Calculated properties

orthorhombic Ag2 La1 Sb2 (space group Cmcm) / Eliashberg theory (on r²SCAN's linear response, with PBEsol's spin-orbit correction) / Sommerfeld coefficient γ (r2SCAN, SOC-corrected where applicable) 5.71 mJ/(mol K²) / anisotropic Eliashberg Tc with the r2SCAN functional (incl. SOC correction, if any) 1.1 K / electron-phonon mass enhancement parameter λ 0.53 / T_c from the isotropic Eliashberg equations using r2SCAN with any SOC correction applied 0.7 K / London magnetic penetration depth of the defect-free crystal (r2SCAN plus any SOC correction) 62 nm / ξ_0 (clean limit, r2SCAN + any SOC correction) 852 nm
monoclinic ordered CuGaSe0.5S1.5 (space group C2) / HSE / average volume per atom 19.7 Å3/atom